Calculated properties

Within GGA-PBE, a neutral missing nitrogen atom (site 7 of 8) in monoclinic ordered Ge0.5Si2.5N4 (No. 6) (periodic cell with 28 atoms) (remark: doubtful) is found to have a total spin moment m_s of the cell of 0.500 Bohr magnetons and a largest atomic spin magnetic moment of 0.036 Bohr magnetons.
A molybdenum dopant on a niobium site (site 1 of 2) in orthorhombic tantalum niobium oxide (TaNbO5) (No. 25) (substituted fraction x = 1/4) was studied in GGA-PBEsol (remark: doubtful), where its total spin moment m_s of the cell equals 0.000 Bohr magnetons and its largest atomic spin magnetic moment equals 0.000 Bohr magnetons.